Simulation summary

crystal & space group & case & functional & remark & energy of formation [eV] \\
\hline
Au6InSn3 & #36 & neutral V_Sn (5-fold site), pure-element reservoirs, 40-atom supercell & HSE & doubtful: it includes the strain energy of another functional's geometry & 0.63 \\
Zr4PdAg & #123 & neutral V_Zr (13-fold site), pure-element reservoirs, 24-atom supercell & HSE & doubtful: it includes the strain energy of another functional's geometry & 3.38 \\
Cs2IrClBr5 & #107 & neutral V_Cs, pure-element reservoirs, 36-atom supercell & LDA & doubtful: it includes the strain energy of another functional's geometry & 5.62 \\
TiMnGaC & #187 & neutral V_C, pure-element reservoirs, 32-atom supercell & HSE & doubtful: it includes the strain energy of another functional's geometry & 0.89 \\
Si5C & #164 & neutral V_C, 36-atom supercell, Si-rich conditions & HSE & doubtful: it includes the strain energy of another functional's geometry & 1.66 \\
NbIr2Rh & #123 & neutral C_i, pure-element reservoirs, 32-atom supercell & mBEEF & doubtful: it includes the strain energy of another functional's geometry & 1.54 \\
ScCu2O4 & #88 & neutral V_O, pure-element reservoirs, 28-atom supercell & r²SCAN & - & 2.04 \\
IrAsTe & #198 & neutral Ir_As, pure-element reservoirs, 48-atom supercell & BEEF-vdW & doubtful: it includes the strain energy of another functional's geometry & 2.55 \\